Simulation summary

Cu (Fm-3m) was studied in PBE+D3(BJ), where its density of electronic states g(E) within roughly 0.2 eV on either side of the Fermi level equals 0.297 states/eV per atom.
Be4TeO7 (F-43m) (at 3 GPa) was studied in DFT (PBEsol) (remark: without LO-TO splitting), where its highest-frequency Γ mode without LO–TO splitting equals 978 cm-1.
magnesium mercury fluoride (MgHgF4) (Cmmm) was studied in DFT-LDA (remark: doubtful; without LO-TO splitting), where its highest-frequency Γ mode without LO–TO splitting equals 494 cm-1.
AlGaCO (R3m) (at 10 GPa) was studied in DFT (r2SCAN), where its calculated band gap equals 0.00 eV.